MgAg$_{2}$SnTe$_{4}$ (magnesium silver tin telluride) [I$\bar{4}$2m, No. 121] | DFT (PBEsol) | volume: 32.7 Å³ per atom